* NaKS (space group P4/nmm, No. 129), neutral potassium vacancy, 24-atom supercell: mTASK total spin moment m_s of the cell 1 Bohr magnetons, largest atomic spin magnetic moment 0.095 Bohr magnetons
* Nb4Ba5O15 (space group P-3m1, No. 164), aluminum atom occupying a niobium lattice site (3-fold site), 1 out of 4: r²SCAN+rVV10 total spin moment m_s of the cell 2 Bohr magnetons, largest atomic spin magnetic moment 0.595 Bohr magnetons
* Mg6S5Se (space group C2/m, No. 12), arsenic atom occupying a sulfur lattice site (site 2 of 3), 1 out of 20: PBEsol+D3 total spin moment m_s of the cell 1 Bohr magnetons, largest atomic spin magnetic moment 0.449 Bohr magnetons
* Cu5Ag2Ni (space group R3m, No. 160), lithium atom occupying a copper lattice site (site 2 of 5), doped with 5% lithium: r²SCAN (remark: doubtful) total spin moment m_s of the cell 1.889 Bohr magnetons
* OsYRa2O6 (space group Fm-3m, No. 225), potassium atom occupying a radium lattice site, 1 out of 8: r²SCAN (remark: not the ground state) total spin moment m_s of the cell 11 Bohr magnetons, largest atomic spin magnetic moment 1.458 Bohr magnetons
* Ca3N2 (space group C2/m, No. 12), silicon atom occupying a nitrogen lattice site (site 2 of 3), 1 out of 12: r²SCAN total spin moment m_s of the cell 1 Bohr magnetons, largest atomic spin magnetic moment 0.376 Bohr magnetons
* SrTa4O11 (space group P6322), Hf substituting for Ta (site 2 of 2), 1 in 8: r²SCAN total spin moment m_s of the cell 1 Bohr magnetons, largest atomic spin magnetic moment 0.411 Bohr magnetons
* spinel Si3N4, niobium atom occupying a silicon lattice site (6-fold site), doped with 16.7% niobium: PBEsol+SOC (remark: doubtful: the moment doesn't fit the electron count, so bands are partly filled on this k-mesh) total spin moment m_s of the cell 0.641 Bohr magnetons, largest atomic spin magnetic moment 0.422 Bohr magnetons, highest atom-resolved orbital moment m_L in absolute value 0.007 Bohr magnetons
* Ta2O5 (space group Pmmn, No. 59), manganese atom occupying a tantalum lattice site, doped with 12.5% manganese: mTASK total spin moment m_s of the cell 2 Bohr magnetons, largest atomic spin magnetic moment 3.071 Bohr magnetons
* LiScTi2O6 (space group Pmc21), neutral Ti-on-Sc antisite, 40-atom cell: r²SCAN total spin moment m_s of the cell 1 Bohr magnetons, largest atomic spin magnetic moment 0.681 Bohr magnetons
* CsP2H3O6 (space group P-1, No. 2), sulfur atom occupying a phosphorus lattice site (site 2 of 2), 1 out of 4: GGA-PBEsol total spin moment m_s of the cell 1 Bohr magnetons, largest atomic spin magnetic moment 0.097 Bohr magnetons
* clinopyroxene CaZnGe2O6 (space group C2/c), In substituting for Ge, 1 in 8: r²SCAN total spin moment m_s of the cell 1 Bohr magnetons, largest atomic spin magnetic moment 0.421 Bohr magnetons